Calculated properties

NbTa4Mo (space group P3m1) was studied in PBEsol, where its lowest zone-center optical phonon frequency (negative if imaginary) equals 108.6 cm-1, its phonon-limited basal-plane resistivity at 300 K equals 17.49 μΩ·cm, its phonon-limited electrical resistivity ρ_c at 300 K equals 16.30 μΩ·cm, its EPC constant λ equals 0.701 and its electron mean free path (EMFP) at 300 K equals 4.063 nm.
Within HSE06, HfW (space group Fd-3m) is found to have a lowest zone-center optical phonon frequency (negative if imaginary) of 104.5 cm-1.
Ti3C2N (space group P-3m1) (+1.6% uniaxial strain along [1-100]) was studied in PBEsol (remark: without LO-TO splitting), where its ω_max(Γ) equals 690 cm-1.
BeSiAs2 (space group Pna21) was studied in PBEsol, where its compression modulus equals 82 GPa.
Within PET-MAD-S 1.6 (machine-learned potential), ordered Zr0.5Ti0.5Si (space group Pmn21) is found to have a compression modulus of 132 GPa.
Within HSE06, ScZn3InO6 (space group R3m) (at 4 GPa) is found to have a theoretical band-gap energy of 3.13 eV.
YGaSi2O7 (space group C2) was studied in PBEsol, where its CBM effective mass equals 0.45 m_e.
Within r2SCAN+D4, wurtzite ZnO (space group P63mc) (+2.4% biaxial strain in (10-10), no Poisson relaxation) is found to have an E_strain of 13.65 meV/atom and an average of the two in-plane principal stresses (tension taken as positive) of 7.407 GPa.